Simulation summary

[r²SCAN] monoclinic HfO2 (space group P21/c), Nb_Hf-H_i associate, total magnetic moment 0 μB for q = 0 and 1 μB for q = -1 (remark: such energies were too low in their lab check): vertical emission energy if radiative (electron capture at charge 0) = 0.17 eV, vertical photoionization energy (electron release from charge -1) = 1.84 eV
[HISS] wurtzite AlN (space group P63mc), B on Al's site next to interstitial H, net spin 0 μB at charge +1 and 1 μB at charge 0 (remark: one charge is never the lowest (negative U); such values missed their lab check): vertical emission energy if radiative (electron capture at charge +1) = 0.77 eV, vertical photoionization energy (electron release from charge 0) = 3.10 eV, vertical emission energy if radiative (hole capture at charge 0) = 3.52 eV, vertical photoionization energy (hole release from charge +1) = 5.85 eV